Relaxed structures from a DFT study of these cases:
- an O vacancy with added Cl near the interface of amorphous HfO2 on amorphous InGaZnO4
- an O vacancy near the interface of amorphous HfO2 on amorphous InGaZnO4

They can include metastable forms and reference structures, such as a clean host or a free molecule. Learned potentials proposed many of the starting structures, and made any amorphous part.

A periodic cell (ClGa20Hf40In20O159Zn20, charge +2, net moment 1 μB), relaxed in r2SCAN:
260
Lattice="11 0 0 0 11 0 0 0 26.3517" pbc="T T T"
O 7.789 1.005 0.065
O 5.928 8.38 0.092
In 1.639 9.304 0.221
O 5.137 0.045 0.452
O 4.215 5.71 0.463
O 3.336 8.267 0.739
Ga 0.82 4.311 0.767
In 9.407 2.16 0.924
O 10.277 5.544 0.86
Zn 5.223 1.975 1.038
O 0.154 7.949 1.107
Zn 6.952 7.517 1.565
O 7.535 9.734 1.551
O 7.129 5.416 1.716
In 4.795 9.545 1.843
In 1.857 1.03 1.946
In 9.645 9.585 1.868
O 0.714 10.287 1.855
O 1.768 5.372 2.017
Zn 7.23 0.552 2.113
O 0.776 2.853 2.056
O 3.647 2.128 2.218
Ga 8.937 5.501 2.286
In 3.574 6.588 2.31
O 8.77 7.457 2.269
O 6.633 2.395 2.359
Ga 0.601 6.79 2.475
O 9.234 0.804 2.627
O 9.2 3.641 2.675
O 5.335 7.724 2.779
Zn 2.89 3.731 2.926
Zn 6.141 4.174 2.877
O 3.179 10.434 2.859
O 1.923 7.816 3.188
O 5.816 10.843 3.431
O 4.465 4.839 3.458
O 10.417 5.935 3.64
Ga 1.585 9.612 3.597
Zn 4.207 0.923 3.744
In 0.089 3.87 3.824
Zn 8.117 2.447 3.877
O 10.32 9.306 3.929
O 1.225 0.61 4.111
O 7.695 5.987 4.501
In 9.133 7.619 4.521
In 10.198 0.39 4.607
O 1.978 4.007 4.633
In 5.815 7.187 4.74
O 3.691 6.813 4.928
Ga 6.837 10.382 4.861
O 6.755 3.276 5.041
O 7.306 8.657 4.995
O 8.176 0.69 5.223
O 10.214 2.627 5.214
O 3.75 1.74 5.416
In 3.674 4.791 5.55
O 2.077 9.434 5.459
Ga 7.295 4.817 5.87
In 2.045 0.621 6.106
Zn 5.439 2.159 6.1
Ga 3.026 8.003 6.117
O 5.674 5.618 6.298
O 6.011 0.092 6.362
O 9.96 7.538 6.464
O 10.986 10.756 6.506
O 4.786 8.466 6.703
Zn 0.434 8.812 6.761
Ga 10.687 3.058 6.946
Ga 7.782 0.982 7.089
O 0.127 4.772 7.421
O 8.392 4.9 7.357
O 1.87 7.435 7.417
Ga 4.919 10.124 7.489
O 1.043 1.925 7.641
O 3.339 4.475 7.578
Ga 9.819 6.106 7.555
O 6.513 2.252 7.714
Zn 5.619 6.974 7.701
O 3.199 10.747 7.721
O 9.243 2.166 7.765
Zn 1.801 5.603 8.069
O 8.519 10.621 8.098
In 10.463 0.417 8.452
O 7.284 7.262 8.645
In 7.877 3.474 8.899
O 0.676 9.574 8.853
O 5.817 10.374 9.058
Zn 2.083 2.275 9.192
Ga 4.278 4.498 9.245
O 4.612 6.409 9.239
In 7.662 9.169 9.241
O 10.357 6.7 9.291
Ga 2.456 10.008 9.262
Zn 5.6 1.382 9.423
O 4 2.636 9.531
O 6.192 4.446 10.006
O 3.731 8.891 9.958
O 2.487 5.393 10.082
Ga 0.001 8.332 10.053
O 2.274 0.464 10.34
O 7.289 1.94 10.264
O 10.206 0.945 10.442
O 9.184 3.965 10.496
In 6.45 6.56 10.5
Ga 3.256 7.131 10.483
O 9.387 9.055 10.615
Ga 9.778 5.682 10.725
O 1.329 2.766 10.963
Ga 5.035 9.826 11.04
O 1.494 7.883 11.064
O 6.612 8.751 11.089
O 5.216 0.646 11.306
In 8.4 0.587 11.319
Zn 0.751 0.552 11.567
In 3.535 1.782 11.577
Ga 1.839 4.404 11.6
O 8.317 6.409 11.559
Zn 6.902 3.288 11.692
O 4.659 6.73 11.838
O 0.134 5.229 11.887
O 3.643 3.867 11.989
In 10.121 3.162 12.265
In 8.683 8.416 12.545
Ga 4.616 5.153 12.749
O 4.333 9.377 12.719
O 0.523 9.958 12.662
O 8.179 2.174 12.812
Ga 1.206 8.293 12.949
O 6.333 4.515 13.1
O 8.327 10.5 13.058
O 10.971 1.537 13.224
O 10.516 7.48 13.349
Zn 5.602 8.129 13.328
O 2.903 1.059 13.427
O 1.403 3.95 13.549
Zn 7.941 5.701 13.532
O 2.124 6.705 13.514
O 7.303 7.516 13.77
O 9.567 4.537 13.929
Zn 10.435 10.71 13.997
Hf 0.34 5.706 14.086
Zn 3.429 10.29 14.111
Hf 1.573 2.157 14.444
Hf 7.724 1.057 14.548
O 4.244 5.376 14.536
O 5.897 2.343 14.816
O 2.071 8.834 14.803
O 4.815 8.178 15.228
Hf 3.146 6.992 15.329
Hf 5.732 4.305 15.374
O 9.215 10.935 15.475
O 6.361 0.01 15.636
O 0.888 0.345 15.601
O 7.502 5.211 15.584
O 8.633 2.377 15.741
O 0.22 2.916 15.838
O 2.959 2.556 15.942
O 1.741 5.573 15.92
O 10.292 6.057 15.878
Hf 9.406 4.232 16.117
O 3.85 10.638 16.056
Hf 4.781 1.474 16.322
Hf 5.636 9.412 16.53
Hf 1.434 9.667 16.608
Hf 10.244 1.256 16.712
O 5.249 6.191 16.683
O 7.408 8.321 16.668
O 10.888 8.361 17.034
O 5.3 3.446 17.118
O 2.541 7.823 17.212
Hf 7.222 6.364 17.354
Hf 1.804 3.443 17.477
Hf 0.622 6.456 17.457
O 10.868 4.289 17.707
O 8.387 4.756 17.84
Hf 9.03 9.038 17.882
O 10.36 10.665 17.952
O 5.552 1.075 18.121
O 0.916 1.797 18.234
O 9.245 2.047 18.329
O 2.315 10.313 18.255
O 5.118 9.33 18.518
O 7.798 10.474 18.549
O 3.221 2.51 18.642
O 2.04 5.281 18.619
O 8.208 7.371 18.806
Cl 5.533 5.747 19.071
Hf 5.228 2.975 19.209
O 10.512 6.161 19.21
Hf 3.242 8.583 19.192
Hf 9.616 3.875 19.347
Hf 2.287 0.923 19.564
Hf 9.401 0.525 19.69
O 1.392 7.886 19.69
Hf 6.091 10.827 19.779
O 9.784 9.033 19.905
O 7.019 3.07 20.059
Hf 1.179 5.801 20.401
O 0.361 0.282 20.542
O 4.779 1.304 20.486
O 0.353 3.991 20.614
Hf 9.14 7.019 20.592
O 2.867 10.028 20.61
O 8.657 5.058 20.664
O 9.576 2.258 20.82
O 4.304 3.905 20.831
O 3.927 7.557 20.779
O 7.808 0.177 20.941
Hf 0.55 9.225 21.098
O 2.222 2.015 21.334
O 5.812 9.683 21.465
O 10.906 7.096 21.696
Hf 0.31 2.231 21.883
Hf 7.493 3.791 21.895
Hf 4.318 5.733 21.873
O 7.867 7.787 21.917
O 6.272 5.413 22.096
O 2.216 5.874 22.101
Hf 4.088 2.323 22.319
Hf 3.959 9.213 22.37
O 9.949 9.619 22.502
Hf 7.771 9.763 22.452
O 1.877 8.713 22.581
O 3.976 0.211 22.842
O 6.096 2.582 22.909
O 8.436 5.275 23.219
O 4.865 7.397 23.214
O 8.68 2.741 23.316
O 3.937 4.288 23.297
O 0.537 0.788 23.437
O 0.37 3.37 23.535
Hf 1.262 7.009 23.526
Hf 7.032 6.73 23.602
O 8.413 0.063 24.027
O 7.098 8.773 24.105
O 3.186 2.074 24.283
Hf 9.653 4.221 24.403
Hf 10.292 10.42 24.41
O 6.038 0.287 24.521
O 10.766 6.038 24.528
Hf 7.215 1.969 24.6
O 3.748 9.285 24.568
O 2.69 6.448 24.754
Hf 4.052 0.251 24.904
O 5.697 5.743 24.887
O 0.453 8.618 24.883
Hf 1.164 1.999 25.031
Hf 3.974 4.273 25.286
Hf 4.378 7.389 25.412
O 8.166 6.574 25.456
O 5.464 2.948 25.725
O 8.173 3.548 25.708
Hf 7.159 10.005 25.811
O 10.715 0.747 25.907
Hf 9.959 7.25 25.939
O 9.197 9.272 25.935
O 10.71 3.249 25.99
O 2.196 3.647 26.043
O 2.306 0.403 26.138
Zn 6.951 4.995 26.202

A periodic cell (ClGa20Hf40In20O159Zn20, charge +2, net moment 1 μB), relaxed in r2SCAN:
260
Lattice="11 0 0 0 11 0 0 0 26.3517" pbc="T T T"
O 7.79 1.016 0.067
O 5.928 8.39 0.093
In 1.64 9.314 0.218
O 5.14 0.053 0.451
O 4.213 5.72 0.459
O 3.336 8.277 0.736
Ga 0.818 4.318 0.766
In 9.414 2.161 0.926
O 10.279 5.552 0.859
Zn 5.225 1.984 1.036
O 0.154 7.955 1.107
Zn 6.952 7.522 1.563
O 7.537 9.741 1.552
O 7.13 5.421 1.715
In 4.797 9.55 1.841
In 1.857 1.034 1.944
In 9.645 9.587 1.87
O 0.714 10.291 1.855
O 1.769 5.373 2.018
Zn 7.23 0.557 2.115
O 0.77 2.854 2.051
O 3.646 2.134 2.216
Ga 8.938 5.503 2.283
In 3.575 6.592 2.306
O 8.768 7.459 2.272
O 6.628 2.396 2.366
Ga 0.601 6.793 2.473
O 9.233 0.809 2.632
O 9.199 3.644 2.674
O 5.336 7.727 2.779
Zn 2.891 3.738 2.921
Zn 6.146 4.178 2.877
O 3.18 10.439 2.857
O 1.926 7.818 3.184
O 5.817 10.842 3.433
O 4.469 4.839 3.456
O 10.419 5.936 3.639
Ga 1.588 9.613 3.593
Zn 4.212 0.93 3.74
In 0.088 3.87 3.823
Zn 8.12 2.447 3.879
O 10.319 9.303 3.93
O 1.224 0.609 4.111
O 7.697 5.98 4.507
In 9.132 7.614 4.523
In 10.197 0.386 4.608
O 1.979 4.003 4.63
In 5.816 7.178 4.737
O 3.693 6.805 4.923
Ga 6.836 10.374 4.861
O 6.762 3.27 5.049
O 7.305 8.65 4.995
O 8.176 0.679 5.229
O 10.215 2.624 5.213
O 3.756 1.74 5.417
In 3.677 4.782 5.548
O 2.077 9.426 5.455
Ga 7.298 4.811 5.88
In 2.048 0.616 6.098
Zn 5.446 2.151 6.103
Ga 3.025 7.993 6.111
O 5.675 5.612 6.301
O 6.011 0.08 6.367
O 9.958 7.524 6.468
O 10.986 10.743 6.505
O 4.784 8.454 6.704
Zn 0.432 8.797 6.758
Ga 10.693 3.045 6.946
Ga 7.783 0.965 7.093
O 0.129 4.757 7.428
O 8.395 4.887 7.368
O 1.871 7.418 7.408
Ga 4.912 10.113 7.487
O 1.05 1.912 7.636
O 3.343 4.465 7.576
Ga 9.822 6.094 7.563
O 6.52 2.24 7.719
Zn 5.616 6.967 7.707
O 3.193 10.738 7.712
O 9.251 2.148 7.764
Zn 1.805 5.589 8.069
O 8.513 10.601 8.106
In 10.463 0.396 8.448
O 7.285 7.251 8.648
O 0.661 9.539 8.846
In 7.897 3.451 8.908
O 5.806 10.366 9.063
Zn 2.108 2.234 9.178
Ga 4.281 4.484 9.243
Ga 2.44 9.975 9.239
O 4.626 6.381 9.25
O 10.365 6.677 9.304
In 7.659 9.153 9.256
Zn 5.608 1.386 9.424
O 4.013 2.633 9.537
O 3.727 8.852 9.898
O 6.21 4.415 10.007
O 2.49 5.373 10.091
Ga 0.005 8.311 10.07
O 2.284 0.42 10.329
O 7.313 1.903 10.262
O 10.223 0.915 10.436
O 9.199 3.931 10.517
In 6.463 6.524 10.498
Ga 3.259 7.112 10.487
O 9.385 9.034 10.629
Ga 9.79 5.65 10.733
O 1.419 2.715 10.974
Ga 5.009 9.845 10.968
O 1.504 7.865 11.081
O 6.573 8.733 11.086
In 8.429 0.567 11.335
O 5.207 0.659 11.298
Zn 0.764 0.541 11.567
In 3.516 1.781 11.584
Ga 1.844 4.375 11.61
O 8.33 6.391 11.56
Zn 6.865 3.238 11.681
O 4.666 6.707 11.85
O 0.137 5.189 11.905
O 3.647 3.873 12.05
In 10.054 3.166 12.347
In 8.739 8.392 12.569
O 4.265 9.38 12.625
O 0.51 9.936 12.661
O 8.143 2.137 12.837
Ga 4.583 5.175 12.828
Ga 1.242 8.283 12.97
O 6.322 4.48 13.089
O 8.334 10.47 13.073
O 10.959 1.529 13.219
Zn 5.622 8.159 13.166
O 2.891 1.032 13.433
O 10.554 7.455 13.357
Zn 7.915 5.715 13.536
O 2.165 6.674 13.543
O 1.395 3.928 13.569
O 7.298 7.529 13.743
O 9.531 4.558 13.952
Zn 10.454 10.704 14.014
Hf 0.367 5.687 14.106
Zn 3.441 10.254 14.092
Hf 1.572 2.131 14.454
Hf 7.707 0.969 14.574
O 4.324 5.355 14.662
O 5.86 2.202 14.769
O 2.057 8.821 14.804
O 4.782 8.248 14.998
Hf 5.804 4.137 15.273
Hf 3.178 6.995 15.38
O 9.224 10.919 15.502
O 0.875 0.351 15.598
O 7.427 5.245 15.613
O 8.586 2.381 15.726
O 6.351 10.92 15.687
O 0.198 2.923 15.834
O 1.749 5.565 15.937
O 10.293 6.052 15.876
O 2.952 2.515 15.95
Hf 9.369 4.247 16.135
O 3.825 10.585 16.064
Hf 4.756 1.389 16.338
Hf 5.615 9.256 16.527
O 7.483 8.358 16.634
Hf 1.434 9.68 16.613
Hf 10.232 1.277 16.718
O 5.179 6.968 16.778
O 10.882 8.376 17.032
O 5.311 3.503 17.06
O 2.518 7.85 17.213
Hf 7.163 6.429 17.366
Hf 1.796 3.46 17.466
Hf 0.606 6.466 17.455
O 10.851 4.302 17.706
O 8.36 4.796 17.842
Hf 9.042 9.07 17.877
O 10.375 10.69 17.961
O 5.571 1.145 18.124
O 0.913 1.822 18.236
O 9.235 2.074 18.323
O 2.311 10.341 18.259
O 5.117 9.394 18.528
O 3.223 2.536 18.628
O 2.025 5.295 18.618
O 7.816 10.507 18.563
O 8.184 7.399 18.796
Cl 5.501 5.754 19.065
Hf 5.225 3.02 19.189
O 10.501 6.186 19.203
Hf 3.249 8.61 19.197
Hf 9.597 3.905 19.346
Hf 2.291 0.952 19.57
Hf 9.399 0.552 19.695
O 1.398 7.905 19.695
Hf 6.096 10.865 19.775
O 9.789 9.044 19.905
O 7.01 3.091 20.055
Hf 1.169 5.821 20.402
O 0.357 0.307 20.549
O 4.759 1.331 20.47
O 0.336 4.017 20.617
Hf 9.134 7.046 20.587
O 2.856 10.05 20.614
O 8.643 5.087 20.662
O 9.564 2.289 20.817
O 4.299 3.922 20.827
O 3.937 7.593 20.782
O 7.813 0.204 20.951
Hf 0.553 9.247 21.098
O 2.214 2.044 21.334
O 5.812 9.717 21.462
O 10.901 7.111 21.693
Hf 0.3 2.255 21.882
Hf 7.494 3.806 21.895
Hf 4.324 5.753 21.86
O 7.859 7.806 21.913
O 6.271 5.423 22.105
O 2.221 5.899 22.091
Hf 4.088 2.345 22.313
Hf 3.962 9.233 22.369
O 9.947 9.634 22.502
Hf 7.766 9.783 22.453
O 1.877 8.731 22.582
O 3.973 0.232 22.84
O 6.096 2.595 22.906
O 8.438 5.289 23.217
O 4.867 7.414 23.212
O 8.682 2.755 23.315
O 3.937 4.309 23.289
O 0.532 0.807 23.436
O 0.37 3.389 23.536
Hf 1.262 7.025 23.522
Hf 7.032 6.743 23.602
O 8.413 0.078 24.03
O 7.1 8.787 24.107
O 3.187 2.095 24.282
Hf 9.652 4.236 24.405
Hf 10.292 10.432 24.409
O 6.04 0.3 24.519
O 10.767 6.052 24.526
Hf 7.218 1.981 24.599
O 3.752 9.303 24.566
O 2.688 6.464 24.751
Hf 4.054 0.269 24.901
O 5.697 5.757 24.886
O 0.453 8.631 24.881
Hf 1.164 2.012 25.028
Hf 3.972 4.283 25.279
Hf 4.378 7.401 25.408
O 8.168 6.582 25.457
O 5.463 2.959 25.724
O 8.171 3.56 25.706
Hf 7.159 10.016 25.812
O 10.718 0.756 25.909
Hf 9.959 7.262 25.937
O 9.198 9.283 25.934
O 10.708 3.257 25.988
O 2.194 3.66 26.041
O 2.308 0.415 26.135
Zn 6.946 5.004 26.201

A periodic cell (ClGa20Hf40In20O159Zn20, charge +3), relaxed in HSE06:
260
Lattice="11 0 0 0 11 0 0 0 26.3517" pbc="T T T"
O 7.816 1.039 0.059
O 5.934 8.431 0.098
In 1.616 9.326 0.258
O 4.256 5.763 0.446
O 5.121 0.101 0.504
O 3.333 8.297 0.712
Ga 0.797 4.318 0.771
O 10.273 5.564 0.834
In 9.416 2.159 0.949
Zn 5.197 2.038 1.065
O 0.119 7.97 1.114
O 7.589 9.761 1.515
Zn 6.943 7.551 1.585
O 7.135 5.454 1.677
In 4.779 9.569 1.846
In 9.648 9.572 1.904
O 0.696 10.301 1.883
In 1.84 1.043 1.985
O 1.771 5.4 1.986
Zn 7.217 0.567 2.1
O 0.768 2.871 2.067
O 3.618 2.147 2.25
Ga 8.94 5.513 2.258
In 3.569 6.615 2.278
O 8.754 7.464 2.301
O 6.608 2.421 2.382
Ga 0.598 6.802 2.471
O 9.21 0.846 2.664
O 9.195 3.662 2.665
Zn 6.139 4.226 2.836
O 5.312 7.751 2.776
Zn 2.884 3.771 2.929
O 3.17 10.444 2.86
O 1.925 7.836 3.156
O 4.465 4.887 3.45
O 5.828 10.841 3.431
O 10.418 5.934 3.621
Ga 1.597 9.622 3.612
Zn 4.207 0.925 3.753
In 0.075 3.878 3.836
Zn 8.105 2.455 3.873
O 10.279 9.304 3.951
O 1.212 0.594 4.138
O 7.664 5.97 4.502
In 9.098 7.605 4.523
In 10.187 0.383 4.628
O 1.972 4.046 4.628
In 5.792 7.168 4.724
O 3.681 6.841 4.949
Ga 6.828 10.365 4.872
O 7.268 8.632 4.99
O 6.768 3.239 5.093
O 10.223 2.629 5.221
O 8.176 0.646 5.259
O 3.743 1.682 5.451
O 2.068 9.429 5.469
In 3.647 4.835 5.55
Ga 7.271 4.806 5.876
In 2.036 0.596 6.137
Zn 5.439 2.128 6.118
Ga 3.018 8.015 6.153
O 5.655 5.619 6.291
O 6.01 0.056 6.385
O 9.937 7.506 6.45
O 10.976 10.746 6.526
Zn 0.406 8.797 6.742
O 4.761 8.456 6.754
Ga 10.671 3.037 6.96
Ga 7.773 0.944 7.109
O 0.107 4.751 7.436
O 8.364 4.881 7.367
O 1.835 7.433 7.417
Ga 9.796 6.078 7.543
Ga 4.914 10.11 7.521
O 3.343 4.499 7.579
O 1.022 1.907 7.665
Zn 5.603 6.955 7.716
O 9.226 2.149 7.777
O 6.498 2.197 7.755
O 3.191 10.72 7.763
Zn 1.785 5.6 8.068
O 8.508 10.605 8.151
In 10.443 0.408 8.466
O 7.252 7.243 8.685
In 7.847 3.445 8.904
O 0.67 9.602 8.891
O 5.814 10.327 9.094
Zn 2.043 2.278 9.23
Ga 4.266 4.5 9.249
O 4.594 6.419 9.275
O 10.3 6.694 9.281
In 7.65 9.135 9.26
Ga 2.452 10.016 9.315
Zn 5.596 1.352 9.446
O 3.965 2.644 9.572
O 6.168 4.431 9.978
Ga 10.963 8.322 10.02
O 2.493 5.384 10.105
O 3.701 8.904 10.074
O 7.279 1.923 10.303
O 2.267 0.497 10.374
O 10.177 0.942 10.465
O 9.153 3.955 10.499
In 6.415 6.522 10.515
Ga 3.254 7.115 10.525
O 9.361 9.02 10.633
Ga 9.739 5.67 10.706
O 1.209 2.814 10.969
O 1.457 7.876 11.02
O 6.633 8.704 11.133
Ga 5.066 9.787 11.1
O 5.207 0.615 11.326
In 8.39 0.575 11.354
Zn 0.732 0.527 11.569
In 3.56 1.778 11.585
Ga 1.829 4.415 11.606
O 8.283 6.368 11.583
Zn 6.883 3.237 11.723
O 0.114 5.26 11.858
O 4.656 6.68 11.896
O 3.599 3.841 12.056
In 10.176 3.097 12.163
In 8.615 8.388 12.545
O 0.503 9.955 12.654
O 8.194 2.137 12.85
Ga 4.567 5.118 12.842
O 4.461 9.353 12.813
Ga 1.176 8.294 12.87
O 6.273 4.455 13.098
O 8.308 10.463 13.074
O 10.978 1.526 13.241
O 10.481 7.513 13.345
O 2.913 1.071 13.425
O 2.112 6.692 13.373
Zn 5.645 8.048 13.446
O 1.387 3.975 13.546
Zn 7.919 5.581 13.466
O 9.659 4.473 13.935
O 7.359 7.425 13.878
Hf 0.264 5.747 13.982
Zn 10.454 10.686 14.03
Zn 3.47 10.32 14.08
Hf 1.571 2.181 14.412
Hf 7.721 0.986 14.569
O 4.263 5.381 14.674
O 2.092 8.841 14.697
O 5.907 2.318 14.884
Hf 3.049 7.033 15.196
O 7.599 4.97 15.41
O 4.822 8.05 15.362
Hf 5.766 4.249 15.472
O 9.219 10.863 15.52
O 0.89 0.315 15.595
O 6.292 10.974 15.598
O 1.463 5.793 15.725
O 8.647 2.271 15.782
O 2.944 2.543 15.947
O 0.247 2.834 15.858
O 9.883 6.183 16.037
Hf 9.477 4.07 16.071
O 3.797 10.585 16.059
Hf 4.75 1.427 16.341
Hf 1.557 9.672 16.549
O 7.523 8.499 16.622
Hf 5.663 9.364 16.555
Hf 10.27 1.188 16.735
Hf 7.916 6.461 16.87
O 5.895 5.952 16.965
O 10.944 8.442 16.997
O 2.558 7.806 17.127
O 5.237 3.384 17.174
Hf 0.557 6.488 17.436
Hf 1.815 3.367 17.512
O 10.923 4.319 17.607
O 8.461 4.698 17.77
Hf 9.088 9.148 17.897
O 5.527 0.997 18.122
O 10.379 10.71 18.062
O 0.93 1.754 18.267
O 9.319 2.091 18.339
O 2.333 10.255 18.27
O 2.048 5.281 18.433
Cl 5.064 6.12 18.401
O 5.137 9.288 18.527
O 8.417 7.316 18.632
O 7.822 10.533 18.599
O 3.219 2.423 18.668
Hf 3.257 8.469 19.096
Hf 5.224 2.889 19.236
O 10.612 6.09 19.238
Hf 9.733 3.936 19.316
Hf 2.296 0.848 19.584
O 1.348 7.933 19.593
Hf 9.405 0.603 19.74
Hf 6.096 10.789 19.791
O 9.766 9.035 19.929
O 7.005 3.074 20.045
Hf 1.406 5.88 20.331
O 3.634 6.836 20.287
O 4.825 1.268 20.514
O 0.517 4.013 20.538
Hf 9.205 7.001 20.526
O 0.394 0.271 20.566
O 8.688 5.055 20.61
O 3.042 9.892 20.583
O 9.633 2.339 20.836
O 4.339 3.896 20.79
O 7.807 0.187 20.981
Hf 0.524 9.199 21.102
O 2.283 1.959 21.345
O 5.815 9.619 21.447
O 10.97 7.124 21.639
Hf 0.385 2.314 21.87
Hf 7.522 3.793 21.859
Hf 4.294 5.66 21.91
O 7.932 7.775 21.874
O 6.279 5.421 22.033
O 2.175 5.78 22.177
Hf 4.12 2.315 22.343
Hf 3.979 9.336 22.436
Hf 7.81 9.742 22.442
O 1.931 8.697 22.538
O 9.976 9.606 22.512
O 4.039 0.261 22.895
O 6.119 2.606 22.904
O 4.771 7.438 23.029
O 8.456 5.277 23.159
O 8.676 2.757 23.329
O 3.938 4.223 23.3
O 0.533 0.827 23.436
O 0.368 3.397 23.543
Hf 7.059 6.727 23.518
Hf 1.296 7.002 23.517
O 8.409 0.027 24.026
O 7.035 8.766 24.059
O 3.164 2.058 24.304
Hf 9.637 4.246 24.404
Hf 10.309 10.435 24.409
O 10.787 6.058 24.505
O 6.043 0.332 24.577
Hf 7.21 2.016 24.612
O 3.78 9.337 24.581
O 2.74 6.445 24.746
O 5.676 5.833 24.81
O 0.492 8.642 24.889
Hf 4.062 0.303 24.989
Hf 1.152 2.005 25.035
Hf 3.932 4.339 25.298
O 8.196 6.572 25.374
Hf 4.397 7.452 25.39
O 5.424 3.013 25.742
O 8.139 3.601 25.683
Hf 7.198 10.02 25.786
O 10.726 0.739 25.911
Hf 9.97 7.269 25.905
O 9.2 9.257 25.878
O 10.682 3.245 25.997
O 2.174 3.679 26.037
O 2.3 0.414 26.181
Zn 6.929 5.064 26.155
